When a free-standing [110] nanowire (d = 0.44 nm) of Mo3Al in Pm-3n (7 atoms/cell, cell formula Al2Mo5) is calculated with r²SCAN (remark: magnetic here, unlike the bulk, perhaps spuriously; functionals differ widely on its moments), the broadened density of states at the Fermi level (EF in the band gap) is 0.0487 states/(eV atom).